First-principles data

## copper (Cu) [Fm3̄m], under [211] uniaxial tensile stress
DFT-r2SCAN results
distance between the Cu-Cu neighbours that the load stretches most (at 0% tensile strain): 2.527 Å
distance between the Cu-Cu neighbours that the load stretches most (at 1% tensile strain): 2.543 Å
distance between the Cu-Cu neighbours that the load stretches most (at 2.5% tensile strain): 2.568 Å
distance between the Cu-Cu neighbours that the load stretches most (at 5% tensile strain): 2.611 Å
distance between the Cu-Cu neighbours that the load stretches most (at 7.5% tensile strain): 2.656 Å